First-principles data

| formula | symmetry | case | theory | remark | result |
|---|---|---|---|---|---|
| reaction O2* → 2 O* on Al/Cu-terminated η2-CuAl(001) (axes b < c < a) | - | - | harmonic transition-state theory on optB88-vdW//rev-vdW-DF2 | the same calculation in rev-vdW-DF2 missed its lab check on barriers; the saddle has no imaginary mode on a rigid slab; it probably has a faster way to split; the saddle is mainly another motion than the bond's breaking | log10 k_fwd (s⁻¹) at 200 °C 12.1; log10 k_fwd (s⁻¹) at 300 °C 12.1; log10 k_fwd (s⁻¹) at 400 °C 12.1; log10 of the reverse rate constant in s⁻¹ at 300 °C, per site at unit coverages -23.7; log10 of the reaction probability per gas-surface collision at 300 °C 0.0 |
| reaction Co(acac)2* → Co(acac)* + acac* on Al/Co-terminated CoAl(110) | - | acac: acetylacetonate | harmonic transition-state theory on RPBE//rev-vdW-DF2 | - | log10 of the reaction probability per gas-surface collision at 300 °C -16.5 |
| ZnEt2 adsorbed on fluorinated rutile GeO2(110), with 5.6 terminal F and 5.6 bridging F per nm² | - | coverage 0.93 per nm², intact | r2SCAN+rVV10 | the gap nearly closes, so it's sensitive to the cell and method | Q_Bader(adsorbate), net 0.89 e; vacuum-level change caused by the adsorbate -2.41 eV; magnitude of the net Hirshfeld spin moment on the adsorbate 1.00 μB |
| partially F-terminated AlN(0001) (three F to every four top Al atoms) | - | surface Al atom (bonded to 3 N and F; 1.8 Å below the adsorbate-free surface's top heavy atom) beside intact adsorbed BCl3, coverage 1.00 per nm² | PBEsol ΔSCF on r2SCAN+rVV10 geometries | its lab check passed, but had no case like this; the slab has an unscreened polarization field; the slab's own field lowers the top's lines by roughly 0.55 eV against the substrate's; a bond of the surface opens | Al 2p3/2 binding energy shift relative to the substrate peak 0.86 eV |
| a single W adatom on Al(111) with Pd in a quarter of its top layer | - | - | r2SCAN+rVV10 | the adatom is metastable, as it's lower once it enters or rearranges the surface; the adatom is partly embedded, or the surface buckles under it; functionals disagree on its spin; the added element's arrangement is assumed | adatom–surface-atom exchange energy -2.587 eV |
| reaction of TiF₂I₂ with HF to form TiF₃I and HI in the gas phase | - | - | transition-state theory with Eckart tunneling on PBE0-D3(BJ)//ωB97X-D3(BJ) | the same calculation in ωB97M-V missed its lab check on rates | common logarithm of the high-pressure limiting rate coefficient in cm³ molecule⁻¹ s⁻¹ at 100 °C -16.6; common logarithm of the high-pressure limiting rate coefficient in cm³ molecule⁻¹ s⁻¹ at 200 °C -15.8; common logarithm of the high-pressure limiting rate coefficient in cm³ molecule⁻¹ s⁻¹ at 300 °C -15.3; common logarithm of the high-pressure limiting rate coefficient in cm³ molecule⁻¹ s⁻¹ at 400 °C -14.9 |
| reaction Ni(dmap)2* → Ni(dmap)* + dmap* on Ni/Si-terminated NiSi(111) precovered with 1.3 dmap per nm² | - | 1.54 nm² cell, dmap: 1-dimethylamino-2-propoxide | RPBE//rev-vdW-DF2 | an earlier saddle may be higher | ETS − EIS, with the adsorbed reactant as initial state 0.52 eV; ETS relative to the gas-phase reactant -1.65 eV; ΔETS relative to the clean surface (gas-phase reference for both) 0.91 eV |
| a 2-atom Nb cluster on θ-TaN(0001), with a full layer of NH in the places of the next N | - | lowest form found, unreacted with the surface | PBEsol | the same calculation in r2SCAN+rVV10 missed its lab check; rests on an intact structure that is metastable against reacting with the surface; the program warned about an electronic state; an idealized termination | per-atom atomisation energy of the adsorbed cluster into gas-phase atoms, leaving the clean slab 5.68 eV |
| alpha-quartz SiO2 | P3221 | S on O's site next to interstitial H, net spin 1 μB at charge 0 and 0 μB at charge -1, in a metastable form at charge -1 | HISS | one charge is never the lowest (negative U); one vibration describes it poorly; such values missed their lab check | Huang-Rhys parameter for charge state 0, from the relaxed geometry of charge state -1 69; effective phonon energy at charge 0, 0/-1 configuration coordinate 35 meV; Huang-Rhys parameter for charge state -1, from the relaxed geometry of charge state 0 38; effective phonon energy at charge -1, 0/-1 configuration coordinate 69 meV; emission FWHM at 0 K for hole capture in charge state -1 0.71 eV |
| Ge(111) with one H on each top Ge atom | - | etch step (*Ge)3GeBr + HF(g) → (*Ge)2GeBrF + *GeH (HF breaking the Ge-Ge back bond), 1.25 nm² cell | transition-state theory on rev-vdW-DF2//r2SCAN+rVV10 | r2SCAN+rVV10 missed its lab check on barriers | log10 of the reaction rate per free site (s⁻¹) from the gas at 1 Torr and 25 °C -27.6; log10 of the reaction rate per free site (s⁻¹) from the gas at 1 Torr and 250 °C -14.5; log10 of the reaction rate per free site (s⁻¹) from the gas at 1 Torr and 600 °C -7.3; log10 of the rate constant (s⁻¹) from the adsorbed state at 25 °C -22.3; log10 of the rate constant (s⁻¹) from the adsorbed state at 250 °C -7.6 |
| amorphous 10:1:1 indium-gallium-zinc oxide | - | O atom (neighbours Zn at 1.92 Å (which has 5 O), In at 2.08 Å (5 O), In at 2.33 Å (6 O), In at 2.34 Å (3 O); 3.54 Å from the defect) at an O vacancy with one H 2.1 Å away (charge -1; as H on metal; the missing O was bonded to 3 In and 1 Zn; the metals nearest to the vacant site are In at 1.6 Å, In at 1.8 Å, Zn at 2.4 Å, In at 2.8 Å and In at 3.5 Å) | HSE06 ΔSCF on r2SCAN geometries | not checked against measurements; a learned potential made the glass; it may ionize in a larger cell; metals trap two of the electrons, and in HSE06 such forms are almost never as stable as charge +1; without the cell's charged background, about 0.2 eV higher per unit of positive charge | ΔBE(O 1s) relative to the O mean in the defect-free film -0.43 eV |
| anatase (TiO₂) | - | N at the O position, net spin 2 μB at charge +3 and 1 μB at charge +2, in a metastable form at charge +2 | DD-r2SCAN | one charge is never the lowest (negative U); one vibration describes it poorly; such barriers missed their lab check, and real ones can be far lower | Marcus barrier for conduction-band electron capture by the +3 charge state 0.01 eV |
| Ca(C₂H₇O₇P₂)(H₂O)₅⁺ (aq) | - | distorted pentagonal bipyramidal, singlet, ligand bound by 2 phosphoryl O, protonated at alcohol O and phosphoryl O ×3; ligand, in any protonation state: 1-hydroxyethane-1,1-diphosphonate | ωB97M-V/SMD//B3LYP-D4 with no outer waters | - | highest occupied molecular orbital (HOMO) energy -9.961 eV; E(LUMO) (may correspond to a diffuse state) 0.432 eV; continuum solvation free energy ΔG_solv -356.8 kJ mol⁻¹; total dipole moment (COM origin) 16.42 D |
| polar orthorhombic (Pca21) HfO2 with Mg on 3.12% of the cation sites and W on 3.12% of the cation sites | - | stress-free, one quasi-random Hf30MgWO64 cell, single domain, axis 1 the long one and 3 along the polarization as counted from fluorite | LDA | not checked against measurements | e33 -1.46 C/m²; e31 -1.47 C/m²; e32 -1.36 C/m²; e15 -0.19 C/m²; e24 0.70 C/m² |
| reaction cyclo[CH₂CH₂CH₂CH₂CHCH]* → cyclo[CH₂CH₂CH₂CHCHCH]* + H* on Si-terminated hexagonal MoSi₂(10-11) | - | - | harmonic transition-state theory on r2SCAN+rVV10//rev-vdW-DF2 | the same calculation in rev-vdW-DF2 missed its lab check on barriers | log10 k_fwd (s⁻¹) at 200 °C -1.9; log10 k_fwd (s⁻¹) at 300 °C 0.7; log10 k_fwd (s⁻¹) at 400 °C 2.6; log10 of the reverse rate constant in s⁻¹ at 300 °C, per site at unit coverages 3.9; log10 of the reaction probability per gas-surface collision at 300 °C -3.5 |
| organosilicate glass (SiCOH) with one methyl group to each Si (modelled as Si22C22O33H66) | - | reaction Si-CH3 + HBr → Si-Br + CH4 of one molecule with one Si-CH3 bond, at one 1.84 Å bond picked as typical, with the attacked Si bonded to O at 1.62, O at 1.63, O at 1.63 and C at 1.84 Å, and the leaving C to 3 H and 1 Si at angles of 111°, 111° and 111° to the bond, at the transition state | r2SCAN+rVV10 | the glass is a bond-switching model | partial-Hessian imaginary frequency (remaining host atoms fixed) 236 1/cm; distance between the attacked Si and the leaving C 2.25 angstrom; Si–Br distance (attacked atom to the molecule's Br) 3.00 angstrom; Br(molecule)–H(transferred) distance 2.04 angstrom; C···H distance (leaving atom to transferred atom) 1.20 angstrom |
| amorphous Ga-Zn mixed oxide with a molar Ga-to-Zn ratio of 1:2 | - | O atom (bonded to 1 Ga and 2 Zn; 2.84 Å from the defect) at an O vacancy (charge +2; the missing O was bonded to 4 Zn; nearest metals Zn at 2.2 Å, Zn at 2.6 Å, Zn at 2.8 Å, Ga at 3.1 Å and Zn at 3.3 Å) | LAK on r2SCAN geometries | such values missed their lab check; a learned potential made the glass; includes a lasting rearrangement of the glass | nuclear quadrupole coupling constant C_Q of ¹⁷O 4.76 MHz |
| amorphous Ga-Zn mixed oxide with a molar Ga-to-Zn ratio of 1:1 | - | H atom (of a hydroxyl; nearest O at 0.981 and 1.77 Å; its O has Ga at 1.88 Å (which has 4 O), Zn at 1.94 Å (4 O)) at interstitial H (charge +1; as a hydroxyl; nearest metals Zn at 2.3 Å, Zn at 2.3 Å, Ga at 2.4 Å, Zn at 2.5 Å and Ga at 3.0 Å) | HSE06 on r2SCAN geometries | such values missed their lab check, which had only other elements; a learned potential made the glass | C_Q (e²qQ/h) of ²H 0.236 MHz; ηQ 0.07 |
| silicon dangling bond with three oxygen back bonds near the interface between SiO₂ and Si(001) (model 3) | - | 3.6 Å into the amorphous SiO2 from interface 2, total charge 0, reaction: Si• + H2O → Si-OH + H | HSE06 | one path at one site in one model; the bonds that change differ from those named; the products have a lower arrangement; not checked against measurements | energy of the reaction-path end point relative to the neutral dangling bond and H₂O at infinite separation -0.55 eV |
| Cl-terminated Si₀.₅Ge₀.₅(100)-(2×1) (one Cl per dimer atom) | - | surface Cl atom (bonded to Ge, and to Al of the adsorbate; 0.1 Å above the adsorbate-free surface's top heavy atom) beside reacted AlMe3 (split into C2H6AlCl (with Cl from the slab, on Cl) and CH3 (on Si)), coverage 0.82 per nm² | HSE06 ΔSCF on r2SCAN+rVV10 geometries | its lab check passed, but had no case like this; one random arrangement of the alloy; other products may be lower | Cl 2p3/2 core-level binding energy (CLBE, from the surface's pre-adsorption vacuum level, aligned to one measured peak) 204.96 eV |
| Pt | Fm-3m, #225 | diffusion of interstitial I, on the way I takes a site of Pt and pushes that atom out, under 1 bar each of HI and H2, as if the solution stayed dilute and no compound formed | RPBE + harmonic transition-state theory on rescaled r2SCAN geometries and vibrations | not checked against measurements; run without spin, though r2SCAN would give the crystal moments; the small cell strains the interstitial, raising its energy; the small cell strains the saddle, raising its energy; one saddle of the network is mostly a move of host atoms, with an assumed prefactor | log10 P (permeability in atoms/m/s, T = 100 °C) -86.2; log10 P (permeability in atoms/m/s, T = 400 °C) -39.9; log10 P (permeability in atoms/m/s, T = 800 °C) -18.3 |
| gaseous SeBr(NH2) | - | name: amidobromoselenium | binary-encounter-Bethe (BEB) theory on G0W0 levels//ωB97X-D3(BJ) | this method missed its lab check | peak electron-impact total ionization cross section (TICS) 11.6 Å² |
| elementary step Al(CH₃)₂* → Al(CH₃)* + CH₃* on RuAl(110) with mixed Al/Ru termination | - | - | r2SCAN+rVV10//rev-vdW-DF2 | the same calculation in rev-vdW-DF2 missed its lab check; no saddle, as the path falls straight to the products; the slab's lower magnetic state isn't used | forward barrier on the proposed reaction coordinate, measured from the adsorbed reactant 0.00 eV |
| α-Al2O3 | R-3c | Y on Al's site next to interstitial H, charge 0, spin 1/2, about C1 symmetry, nucleus: O with 4 Al at 1.85 to 1.98 Å and 1 H at 2.06 Å, 2.06 Å from the atom with the most spin | HSE06 | this charge is never the stable one | ¹⁷O isotropic hyperfine coupling constant -38.3 MHz; anisotropic ¹⁷O hyperfine coupling constant b (A∥ = a + 2b) -8.99 MHz; e²qQ/h for ¹⁷O 2.25 MHz; quadrupolar asymmetry parameter ηQ 0.64; net unpaired spin inside the atomic Voronoi polyhedron 0.049 electrons; PAW-sphere s spin population of the atom 0.005 electrons |